DFT results

* V_O near the interface of SiO2 on Si0.75Ge0.25(001), Si0.75Ge0.25 lattice-matched in plane to Si, distance from interface 1 into the amorphous SiO2: 1.8 Å: TASK (remark: one site in one model; shallow levels aren't counted) charge state stable throughout the band gap of Si0.75Ge0.25 0.00 e
* Si dangling bond (backed by one Ge, one O and one Si) with added CH3 near the interface of HfO2/SiO2 on Si0.75Ge0.25(001) strained to Si, 0.6 Å into the Si0.75Ge0.25 from interface 1, its upper (001) face against SiO2: HSE06 (remark: one site in one model; shallow levels aren't counted; a lower structure may be missing) charge state stable throughout the band gap of Si0.75Ge0.25 0.00 e